Si4O5N2 on Si(001), Si atom (bonded to 4 Si at 2.36 to 2.39 Å; 2.7 Å from the defect's centre; 4.8 Å into the Si from the interface) at interstitial H (charge -1; 7.4 Å into the Si from the interface) in a stack by HSE06 ΔSCF (remark: atoms' shifts narrowly missed their lab check; one small model of the interface; the frozen core made Si's shifts 12% too large in test molecules) => Si 2p CLS vs. the same atom with the defect absent -0.64 eV
a free-standing (100) film of 6 cation layers cut from non-polar orthorhombic (Pbcn) ZrO2, indexed on a 5.0 × 5.6 × 5.2 Å cell, with 2 H2O taken up on each face per 29 Å² cell by r2SCAN+rVV10 (remark: this method missed its lab check; the Pbcn crystal isn't quite a minimum; the bare film is only metastable) => energy of adsorption on the initially bare film, per H2O (negative when energetically favoured) -2.184 eV
clean (10-10) surface of GaN, Al atom (in AlCl2; bonded to 2 Cl, and to 2 N and Ga of the surface) of reacted AlCl3 (split into AlCl2 (on Ga and N) and Cl (on Ga)), adsorbed at a surface density of 1.01 × 10¹⁴ per cm² by PBEsol ΔSCF on r2SCAN+rVV10 geometries (remark: not checked against measurements; other products may be lower) => ΔE_B(Al 2p3/2) relative to Al bound to 3 Cl in AlCl3(g) -2.84 eV
Si3Ge (P-4m2) with In on 0.521% of the Si sites (1.9×10²⁰ cm⁻³), ordered alloy, periodic array of neutral dopants, site beside 2 Si and 2 Ge, at the undoped r2SCAN lattice, site symmetry mm2, no spin-orbit coupling by LAK on r2SCAN geometries (remark: the same calculation in HSE06 missed its lab check; another form is close in energy, and other methods may prefer it) => m_opt,c of the pristine host under rigid-band hole doping to the same carrier concentration 0.326 m₀, Drude optical mass transverse to c for the rigid valence bands of the undoped host with the same number of holes 0.330 m₀
TiSi2 in Cmcm, W migration by the vacancy mechanism, on Ti's site, paired with a vacancy of Ti, axes a < c < b by DFT (r2SCAN) => Bader charge on W in the most stable configuration 0.29 e, W magnetic moment in the lowest-energy configuration 0 Bohr magnetons, relaxation volume in the lowest-energy state -7.4 Å^3, minimum W-Si distance in the ground state 2.57 angstrom
amorphous In-Ga-Zn oxide (In:Ga:Zn = 3:2:1), O atom (bonded to 1 In and 3 Ga; 3.63 Å from the defect) at an O vacancy holding two H (charge 0; as two H on metals; the missing O was bonded to 2 In and 2 Ga; nearest metals Ga at 1.6 Å, Ga at 1.9 Å, In at 2.9 Å, In at 3.4 Å and In at 3.5 Å) by LAK on r2SCAN geometries (remark: such values missed their lab check; a learned potential made the glass; includes a lasting rearrangement of the glass) => oxygen-17 quadrupolar coupling C_Q 1.82 MHz
otherwise H-passivated 3C-SiC(001)-2×1, reaction H2(g) + Cl* → H* + HCl(g) (exchange with a surface group; the two bonds swap partners) at a surface Si atom, Si-H at a neighbouring site, 1.52 nm² periodic surface cell by r2SCAN+rVV10 => r(H-Si), bond formed, in the product geometry 1.49 angstrom
ferroelectric orthorhombic HfO2, Al_Hf-Ti_Hf associate, charge 0, spin 1/2, about C1 symmetry, nucleus: Al with 6 O at 1.88 to 2.03 Å, part of the defect, 1.88 Å from the atom with the most spin by hybrid DFT (HSE06) (remark: a lower, rearranged state exists; the electron may be partly the host's own) => quadrupole coupling constant C_Q(²⁷Al) -5.46 MHz, asymmetry parameter η 0.53, ∫(ρ↑ − ρ↓) dV over the atom's Voronoi cell -0.010 electrons, integrated s spin density inside the atomic PAW sphere -0.004 electrons, p-orbital spin population in the atom's PAW sphere -0.005 electrons, d-projected spin magnetization within the atom's PAW sphere -0.001 electrons
6-atom aluminum cluster supported on monolayer HfS2 in the 1T phase, adsorption only, no surface reaction by r2SCAN+rVV10 (remark: this method missed its lab check; a larger cell may hold a lower, longer shape) => energy of the heaped or upright form relative to the flat-lying form -0.06 eV
the reaction SiH3CH3* → CH3* + SiH3* on Si-terminated CoSi2(111) precovered with 9.9 Cl per nm², 1.12 nm² cell by rev-vdW-DF2 (remark: this method missed its lab check on clean surfaces' barriers; the layer has a lower arrangement that the search missed; the surface itself rearranges; may include a further rebuilding of the surface; no saddle, and the path may rise further) => top of the proposed energy profile, with the gas-phase reactant as the zero of energy 3.28 eV
gas-phase ion-pair formation e⁻ + P(NMe2) → P⁻ + NMe2⁺ (rearranged) + e⁻ by B2GP-PLYP-D3(BJ)//ωB97X-D3(BJ) (remark: not checked against measurements) => thermochemical threshold at 0 K 7.85 eV
gaseous MoOF2, name: difluorooxomolybdenum by binary-encounter-Bethe (BEB) theory on G0W0 levels//ωB97X-D3(BJ) (remark: not checked against measurements) => maximum total electron ionization cross section σ_max 8.35 Å², electron energy at which the ionization cross section peaks 102 eV
a single W adatom on Cu(111) with Ge in a quarter of its top layer by r2SCAN+rVV10 (remark: the adatom is metastable, as it's lower once it enters or rearranges the surface; functionals disagree on its spin; the added element's arrangement is assumed) => nearest-neighbor Cu distance at the lowest-energy site 2.49 angstrom, vertical adatom height in the most favourable adsorption site, referenced to the clean surface's outermost atom 1.77 angstrom, Bader partial charge at the energetically preferred site 0.29 e, absolute Hirshfeld spin moment of the adatom at its most stable site 3.45 Bohr magnetons
In-Ga-O in the amorphous phase (In:Ga at. ratio 2:1), O atom (bonded to 3 In and 1 Ga at 1.98 to 2.27 Å), quenched sample no. 8, free of defects by r2SCAN with semicore states (remark: such values missed their lab check; a learned potential made the glass) => oxygen-17 quadrupolar coupling C_Q 2.89 MHz
a layer of atomic O on the stepped Ir(211) surface, 5.5 O atoms/nm² by RPBE on rescaled rev-vdW-DF2 geometries (remark: the same calculation in rev-vdW-DF2 missed its lab check on pure metals) => ⟨E_ads⟩ per O, reference H2O(g) − H2(g), negative if exothermic 0.58 eV
interstitially incorporated Ag in amorphous Ni60Nb40, geometry-optimized from the largest cavities, site average by DFT (r2SCAN) (remark: a learned potential made the glass) => atoms-in-molecules (AIM) charge on Ag at the saddle of the easiest diffusion jump -0.51 e, Ag Bader volume in the transition state for the lowest-barrier migration hop 16.6 Å^3, m_Ag at the transition state (TS) of the lowest-barrier hop 0 Bohr magnetons, nearest-neighbour distance of Ag at the saddle point of the lowest-barrier hop 2.41 angstrom
HfSiO4 in I41/amd, La on Hf's site next to P on Si's site, charge +1, spin 1/2, about C2v symmetry, nucleus: Si with 4 O at 1.61 to 1.62 Å, 1.62 Å from the atom with the most spin by hybrid DFT (HSE06) (remark: the isotropic part lacks core polarization) => ²⁹Si A-tensor principal component of least magnitude 14.2 MHz, ²⁹Si principal hyperfine coupling constant (intermediate in magnitude) 14.5 MHz, ²⁹Si principal hyperfine coupling constant of largest magnitude 14.7 MHz
AlN(0001) with co-adsorbed H on surrounding sites, reaction GaCl3(g) + NH2* → NH(GaCl2)* + HCl(g) (exchange with a surface group; the two bonds swap partners) at a surface Al atom, fractional H surface coverage 0.75, Al-H at a neighbouring site, slab supercell with 1.00 nm² surface area per side by r2SCAN+rVV10 (remark: not checked against measurements; a higher saddle may lie on the way; a lower path may exist; no saddle was found; the surface rearranged as it relaxed) => activation energy from the start of the reaction path 3.19 eV
AlRu in Pm-3m, Pt randomly substituted for Ru, Ru-site fraction 6%, overall site fraction 2.8/100, no phonons, direction-averaged by r2SCAN + Kubo-Greenwood on PBEsol geometries => electrical resistivity in the T → 0 limit 3.9 micro-ohm cm, residual resistivity per unit defect concentration 1.4 μΩ cm per % of sites
post-reactive complex in the gas-phase reaction of NbF5 with HBr to give NbBrF4 and HF, 2S+1 = 1 by ωB97X-D3(BJ) => Nb–F separation for the bond that undergoes scission in the reaction 2.39 angstrom, MBO of the Nb–F bond that breaks in the reaction 0.24, H–Br separation for the bond that undergoes scission in the reaction 2.48 angstrom, MBO of the H–Br bond that breaks in the reaction 0.05, r_Nb–Br (bond formed during the reaction) 2.51 angstrom, MBO of the Nb–Br bond that forms in the reaction 0.96
aqueous HF2⁻ cleavage of the Si-As bond of the SiF3-AsH2 cluster, a model of arsenic-doped silicon, associative attack at 1 molar etchant, with 3 more water molecules included explicitly by ωB97M-V/SMD//B3LYP-D4 (remark: this method missed its lab check) => electronic energy of adduct IM1 with respect to the separated reactants -78.0 kJ mol⁻¹, ZPE-uncorrected electronic energy of TS2 relative to separated reactants, Si-F forming plus H transfer -55.0 kJ mol⁻¹, ΔE_el(separated reactants → adduct IM2) -84.2 kJ mol⁻¹, electronic energy of the third transition state relative to the separated reactants, Si-As breaks and 2 H transfers -62.6 kJ mol⁻¹, E_el(product complex) − E_el(separated reactants) -188.6 kJ mol⁻¹
Ru(EtCp)2 adsorbed on bare θ-TaN(0001), ending in Ta, coverage 1.12 × 10¹⁴ cm⁻², molecular state by r2SCAN+rVV10 (remark: the program warned about an electronic state; partly dissociated, with a bond stretched by over 18%; the surface is metastable, as it has a lower form) => change in surface work function due to the adsorbate -1.80 eV
interstitially incorporated La in amorphous Ti35Al15N50, geometry-optimized from the largest cavities, site average by RPBE on r2SCAN geometries (remark: not checked against measurements; a learned potential made the glass; an estimate, as the glass settled further at some sites) => E_sol (ref. bulk La) -0.10 eV
cubic InP in F-43m, P_In-V_In associate, 0 charge state, S = 1/2, symmetry close to Cs by r2SCAN on HSE06 geometries (remark: a lower, rearranged state exists) => N↑ − N↓ summed over all In atoms 0.04 electrons, N↑ − N↓ summed over all P atoms 0.96 electrons
bixbyite (Ia-3) Y2O3 with a hydroxylated (111) face carrying bridging OH at an areal density of 3.1 nm⁻², N atom (in C6H18N3Ti; bonded to 2 C and Ti, and to Y of the surface; one of 2 alike) of the adsorbed product of the step O-H* + Ti(NMe2)4 → O-Ti(NMe2)3* + HNMe2, adsorbed at a surface density of 0.52 × 10¹⁴ per cm² by r2SCAN ΔSCF on r2SCAN+rVV10 geometries (remark: its lab check passed, but had no case like this; the product may have lower forms) => binding energy E_b of the nitrogen 1s level with respect to the vacuum level of the surface without adsorbates (calibrated to one measured line) 402.26 eV
In-Zn-O in the amorphous phase (In:Zn at. ratio 2:1), O atom (of a hydroxyl; neighbours In at 2.16 Å (which has 6 O), In at 2.17 Å (5 O), In at 2.33 Å (5 O); H at 0.990 Å; 0.99 Å from the defect) at interstitial H (charge +1; as a hydroxyl; nearest metals In at 2.6 Å, In at 2.6 Å, In at 2.7 Å, Zn at 2.8 Å and Zn at 2.9 Å) by LAK ΔSCF on r2SCAN geometries (remark: a learned potential made the glass; without the cell's charged background, about 0.2 eV higher per unit of positive charge) => O 1s core-level shift (CLS) from the mean O binding energy in the pristine film 2.14 eV
the reaction AlH2F* → AlH2* + F* on Al-terminated Ni2Al3(10-11) by RPBE//rev-vdW-DF2 (remark: this method puts whole depositions too far uphill) => reaction energy with each species adsorbed separately 0.09 eV
Al7ScN8 in Cm, Ce_Sc, ordered structure, atoms exchanged with the bulk elements by r2SCAN with HSE06 band edges (remark: not checked against measurements) => defect formation enthalpy with the Fermi energy at midgap 2.65 eV, preferred defect charge q with the electron chemical potential at mid-gap 1 e
W_Ga with added H near the a-HfO2/a-InGaZnO4 interface, depth in a-InGaZnO4 = 6.1 Å, relative to interface 1 by hybrid DFT (HSE06) (remark: one site in one model) => net spin moment of the cell at charge +3 1 Bohr magnetons, maximum Hirshfeld spin moment on a single atom (W), charge state +3 0.74 Bohr magnetons
OH/H-terminated Ge(100)-(2×1), one of each per dimer, with all OH groups on the same side of the dimer row, reaction O-H* + MgCp2 → O-Mg(C5H5)* + CpH (first ligand exchange), 1.28 nm² surface cell by r2SCAN+rVV10 (remark: this method missed its lab check on barriers; a higher saddle may lie on the way) => activation barrier from the adsorbed state 0.41 eV, transition-state energy relative to the separated reactants -0.62 eV, reverse activation energy from the adsorbed products 0.33 eV, overall reaction barrier, maximum energy rise from any state to a subsequent state, including product desorption 0.43 eV
tetragonal (P42/nmc) Hf0.75Zr0.25O2:Sc with Sc at a cation-site fraction of 6.25% and compensating V_O at an O-site fraction of 1.56%, 0 GPa, Hf23Zr7Sc2O63 quasirandom supercell, single configuration by DFT (r2SCAN) (remark: the same calculation in r2SCAN+rVV10 missed its lab check) => total energy relative to the ferroelectric orthorhombic phase (Pca21) 49.7 meV per formula unit
amorphous In-Ga oxide (In:Ga = 1:1), In atom (bonded to 6 O at 2.07 to 2.32 Å), defect-free, quenched sample 5 by LAK on r2SCAN geometries (remark: such values missed their lab check, which had only other elements; a learned potential made the glass) => ¹¹⁵In nuclear quadrupole coupling constant (C_Q) -278 MHz